Calculations on n-type carriers in TeZn [P63mc] with HSE06+SOC yield a Seebeck coefficient at 900 K (doping 1e+18 per cm³) of -421 μV/K, a Seebeck coefficient at 900 K (doping 1e+19 per cm³) of -247 μV/K and a Seebeck coefficient at 900 K (doping 1e+20 per cm³) of -171 μV/K.